First-principles data

LAK ΔSCF on r²SCAN geometries gives an In atom (neighbours O at 1.98, 2.05, 2.06, 2.25 and 2.32 Å; nearest metal Zn at 2.91 Å) in amorphous InGaZnO4 (cooled at 3 K/ps) (defect-free, quenched sample 3) (remark: not checked against measurements; a learned potential made the glass) an In 3d chemical shift in binding energy, referenced to the average of all In sites in the defect-free film of -0.35 eV.